DFT results

Compound	Symmetry	System	Method	Remark	¹⁷⁷Hf isotropic hyperfine parameter a_iso [MHz]	¹⁷⁷Hf anisotropic hyperfine parameter b (A∥ = a + 2b) [MHz]
monoclinic HfO2	#14	interstitial nitrogen atom (N_i), charge 0, spin 1/2, about C1 symmetry, nucleus: Hf with 7 O at 2.09 to 2.29 Å and 1 N at 2.19 Å, 2.19 Å from the atom with the most spin	hybrid DFT (HSE06)	the isotropic part lacks core polarization	-10.9	0.73